Crystal; Space group; Case; Functional; Remark; Result
L12 Mg3In; Pm-3m; r2SCAN structure; HSE06 hybrid DFT; -; "areal ballistic conductance for transport normal to the (001) plane 0.789 ×10¹⁵ S/m²; areal ballistic conductance for transport normal to the (110) plane 0.809 ×10¹⁵ S/m²; areal ballistic conductance for transport normal to the (111) plane 0.800 ×10¹⁵ S/m²"
orthorhombic Y3Ir; Pnma; geometry optimized at the r²SCAN level, axis convention c < a < b; DFT (PBEsol); -; "areal ballistic conductance for transport normal to the (001) plane 0.227 ×10¹⁵ S/m²; areal ballistic conductance for transport normal to the (100) plane 0.227 ×10¹⁵ S/m²; areal ballistic conductance for transport normal to the (010) plane 0.232 ×10¹⁵ S/m²; areal ballistic conductance for transport normal to the (110) plane 0.229 ×10¹⁵ S/m²; areal ballistic conductance for transport normal to the (101) plane 0.222 ×10¹⁵ S/m²; areal ballistic conductance for transport normal to the (011) plane 0.231 ×10¹⁵ S/m²"
hexagonal LiCaPb; P-6m2; r2SCAN lattice parameters and atomic positions; HSE06 hybrid DFT; -; "areal ballistic conductance for transport normal to the (0001) plane 0.208 ×10¹⁵ S/m²; areal ballistic conductance for transport normal to the (10-10) plane 0.214 ×10¹⁵ S/m²; areal ballistic conductance for transport normal to the (11-20) plane 0.219 ×10¹⁵ S/m²; areal ballistic conductance for transport normal to the (10-11) plane 0.217 ×10¹⁵ S/m²"
orthorhombic SrNiGe2; Cmcm; geometry optimized at the r²SCAN level, axis convention c < a < b; HSE06 hybrid DFT; -; areal ballistic conductance for transport normal to the (111) plane 0.563 ×10¹⁵ S/m²
orthorhombic LiSr2Ge3; Pnnm; geometry optimized at the r²SCAN level, axis convention c < a < b; LAK; -; areal ballistic conductance for transport normal to the (111) plane 0.234 ×10¹⁵ S/m²
3R-Nb2CS2; -; r2SCAN lattice parameters and atomic positions; LAK; without dispersion, so weakly bound layers or chains may lie too far apart; "areal ballistic conductance for transport normal to the (0001) plane 0.120 ×10¹⁵ S/m²; areal ballistic conductance for transport normal to the (10-10) plane 0.494 ×10¹⁵ S/m²; areal ballistic conductance for transport normal to the (11-20) plane 0.499 ×10¹⁵ S/m²; areal ballistic conductance for transport normal to the (10-11) plane 0.493 ×10¹⁵ S/m²"
YMgPd; P-62m; r2SCAN structure; r2SCAN meta-GGA; -; "areal ballistic conductance for transport normal to the (0001) plane 0.589 ×10¹⁵ S/m²; areal ballistic conductance for transport normal to the (10-10) plane 0.341 ×10¹⁵ S/m²; areal ballistic conductance for transport normal to the (11-20) plane 0.341 ×10¹⁵ S/m²; areal ballistic conductance for transport normal to the (10-11) plane 0.557 ×10¹⁵ S/m²"
C40 tantalum disilicide; P6222; r2SCAN lattice parameters and atomic positions; r2SCAN meta-GGA; -; "areal ballistic conductance for transport normal to the (0001) plane 0.343 ×10¹⁵ S/m²; areal ballistic conductance for transport normal to the (10-10) plane 0.363 ×10¹⁵ S/m²; areal ballistic conductance for transport normal to the (11-20) plane 0.379 ×10¹⁵ S/m²; areal ballistic conductance for transport normal to the (10-11) plane 0.388 ×10¹⁵ S/m²"